First-principles data

Q: What does PBEsol give for Sc<sub>2</sub>SiTe [R-3m, rhombohedral]?
A: The bulk modulus B<sub>0</sub> is 74 GPa.

Q: What does HSE06 give for Ba<sub>2</sub>CuAl<sub>7</sub> [P-4m2, tetragonal]?
A: The average volume per atom is 22.9 Å3/atom.